First-principles data

formula  symmetry  theory  remark  result  measured
La3MgN(111) surface  Pm-3m  r²SCAN  perhaps lowered by a distortion  surface energy σ 0.91 J/m2  -
antifluorite Be2C  -  Boltzmann equation in r²SCAN  -  fractional contribution of intermode tunnelling to κph at T = 300 K from the phonon Boltzmann equation in r2SCAN 1.00 %; highest-to-lowest directional ratio of lattice thermal conductivity κl at 300 K obtained by solving the BTE with r2SCAN force constants 1.00; smallest principal value of the lattice thermal conductivity tensor at 300 K from the Boltzmann transport equation with r²SCAN 108.93 W m⁻¹ K⁻¹; mean relative phonon linewidth at 300 K (r2SCAN) 0.5 %; directionally averaged lattice contribution to the thermal conductivity at 300 K (DFT, r2SCAN) 108.93 W m⁻¹ K⁻¹  thermal conductivity = 21 W/(m K) (CaF2 type)
BaIn2As2  P2/m  derived from AMSET without the carriers' screening of phonons (r²SCAN's bands fitted to HSE06's, with spin-orbit coupling), and from the phonons' Boltzmann equation (r²SCAN)  -  peak n-type ZT at 600 K with the lattice thermal conductivity scaled from 300 K 0.227  -
SrSiTeO6  P312  a fit to the RPA's screening (on r²SCAN's bands)  -  inverse range of the dielectric screening 1.43 Å⁻¹  -